DFT results

amorphous SiO₂ slab with an areal density of 4.1 OH per nm², etch step (*O)2Si(OH)2 + HF(g) + NH3(g) → (*O)SiF(OH)2 + *OH + NH3(g) (HF breaking the Si-O back bond, with NH3 as the proton's relay), starting geometry around one Si atom: Si-O bonds of 1.60, 1.63, 1.64 and 1.64 Å, in a cell of 1.45 nm² / ωB97M-V//r2SCAN+rVV10 (remark: not checked against measurements; a proton is already shared or passed in the adsorbed state; one patch of a glass that a learned potential made; one site of one small amorphous model; the surface is metastable, as it has a lower form) / co-adsorption energy of both molecules before reaction (negative if bound) -1.62 eV
β-Si₃N₄ (0001) slab with 6.0 surface NH₂ and 6.0 surface NH per square nanometer, etch step (*N)2SiF2 + HF(g) + H2O(g) → (*N)SiF3 + *NH + H2O(g) (HF breaking the Si-N back bond, with H2O as the proton's relay; once the site has reacted with 1 HF; the site also has a dative bond to *NH2), surface unit cell of 1.50 nm² / rev-vdW-DF2//r2SCAN+rVV10 (remark: not checked against measurements; a proton is already shared or passed in the adsorbed state) / co-adsorption energy of both molecules before reaction (negative if bound) -1.34 eV